First-principles data

one-shot HSE06 on r2SCAN+rVV10 orbitals and geometries run on m-HfO2 (111) slab in vacuum (P21/c, 6 cation layers), bare, 1 Al_Hf + 1 H_i per 49 Å² cell, dopants in the second cation layer (remark: not checked against measurements) finished: dopant solution energy (sources: corundum and H2O, sink: monoclinic HfO2) = 0.853 eV per Al
one-shot HSE06 on r2SCAN+rVV10 orbitals and geometries run on freestanding (110)-oriented rutile GeO2 (P42/mnm) film 6 cation layers thick, 2×1 surface cell, unpassivated surfaces, 2 Al_Ge and 1 V_O per 36 Å² supercell, dopants in the first (outermost) cation layer (remark: not checked against measurements) finished: solution energy (taking up corundum and giving off rutile GeO2) = 0.237 eV per Al